{"compound": "Hf5NbFe4(110) surface", "space_group": "P4/mmm", "system": "t_film = 8.8 Å", "method": "TM", "DOS within ~0.2 eV of E_F [states/eV per atom]": 0.932}
{"compound": "LaNiCu2(11-20) surface", "space_group": "R3m", "system": "t_film = 4.1 Å", "method": "DFT-PBEsol", "DOS within ~0.2 eV of E_F [states/eV per atom]": 0.603}
{"compound": "full-Heusler NbNi2Sn(110) surface", "system": "t_film = 8.7 Å", "method": "r2SCAN+rVV10", "DOS within ~0.2 eV of E_F [states/eV per atom]": 0.549}
{"compound": "RhNiCuZn", "space_group": "F-43m", "method": "hybrid DFT (HSE06)", "DOS within ~0.2 eV of E_F [states/eV per atom]": 0.634, "⟨v_F⟩ [10⁵ m/s]": 4.653}
{"compound": "Mg4ScRh5", "space_group": "P4/mmm", "method": "hybrid DFT (HSE06)", "remark": "doubtful", "DOS within ~0.2 eV of E_F [states/eV per atom]": 0.357}
{"compound": "BaSrAl2(110) surface", "space_group": "Cmcm", "system": "t_film = 8.8 Å", "method": "DFT (r2SCAN)", "DOS within ~0.2 eV of E_F [states/eV per atom]": 1.081}
{"compound": "Y3C", "system": "(11-20) film, about 7 Å thick", "method": "HISS+SOC", "DOS within ~0.2 eV of E_F [states/eV per atom]": 0.581}
{"compound": "YRhAl4Ge2(11-20) surface", "space_group": "R-3m", "system": "t_film = 8.2 Å", "method": "hybrid DFT (HSE06)", "DOS within ~0.2 eV of E_F [states/eV per atom]": 0.287}
{"compound": "LiTiFePt(110) surface", "space_group": "F-43m", "system": "t_film = 4.2 Å", "method": "DFT (LDA)", "remark": "doubtful", "DOS within ~0.2 eV of E_F [states/eV per atom]": 1.097, "spin polarisation near the Fermi level [%]": -58.39, "largest on-site spin moment [Bohr magnetons]": 1.984}
{"compound": "Cu3In2(0001) surface", "space_group": "P-3m1", "system": "t_film = 10.8 Å", "method": "hybrid DFT (HSE06)", "remark": "doubtful", "DOS within ~0.2 eV of E_F [states/eV per atom]": 0.337}
{"compound": "HfTi2Ga2", "space_group": "P4/mbm", "system": "(100) surface, 7.2 Å film", "method": "DFT-PBEsol", "DOS within ~0.2 eV of E_F [states/eV per atom]": 1.248}
{"compound": "Pd2In(110) surface", "space_group": "C2/m", "system": "t_film = 3.7 Å", "method": "DFT (r2SCAN)", "remark": "doubtful", "DOS within ~0.2 eV of E_F [states/eV per atom]": 0.364}
{"compound": "V2Ir3Zn", "space_group": "P4/mmm", "system": "(110) surface, 7.9 Å film", "method": "DFT (r2SCAN)", "DOS within ~0.2 eV of E_F [states/eV per atom]": 0.958}
{"compound": "Ta5Rh4Pd", "space_group": "P4/mmm", "method": "r2SCAN+SOC", "DOS within ~0.2 eV of E_F [states/eV per atom]": 0.728}
{"compound": "ZrCoGe(001) surface", "space_group": "P4/nmm", "system": "t_film = 12.8 Å", "method": "DFT (r2SCAN)", "DOS within ~0.2 eV of E_F [states/eV per atom]": 0.704}
{"compound": "CoGaGe", "space_group": "F-43m", "system": "(110) surface, 5.9 Å film", "method": "DFT (LDA)", "remark": "doubtful", "DOS within ~0.2 eV of E_F [states/eV per atom]": 0.890}